orthorhombic PbClI (Pnma); GLLB-SC (remark: doubtful); harmonic mean of the directional hole effective masses: 1.978 m₀
monoclinic Ga<sub>2</sub>Te<sub>2</sub>S<sub>3</sub> (C2/m); optB86b-vdW; harmonic mean of the directional hole effective masses: 0.215 m₀
rhombohedral Bi<sub>4</sub>ZnMgSe<sub>8</sub> (R3m); GGA-PBEsol (remark: doubtful: the gap is so narrow that the bands may be inverted); harmonic mean of the directional hole effective masses: 0.461 m₀
triclinic KPH (P1), -3% uniaxial strain parallel to [100]; vdW-DF2; harmonic mean of the directional hole effective masses: 1.369 m₀
orthorhombic CO<sub>2</sub> (Pbcn), under an applied pressure of 4 GPa; r2SCAN+D4 (remark: doubtful); harmonic mean of the directional hole effective masses: 2.360 m₀
NaSrHgBi (F-43m), -3% biaxial strain in the (001) plane; HSE (remark: doubtful); harmonic mean of the directional hole effective masses: 0.159 m₀
monoclinic V<sub>2</sub>OH<sub>2</sub>F<sub>2</sub> (C2/c), +3.6% [010]/[001] shear strain; r²SCAN (remark: doubtful); harmonic mean of the directional hole effective masses: 4.507 m₀
monoclinic SrBaNa<sub>2</sub>B<sub>2</sub>O<sub>6</sub> (Cm), under biaxial strain of -1% in the (100) plane; GGA-PBEsol (remark: doubtful); harmonic mean of the directional hole effective masses: 2.143 m₀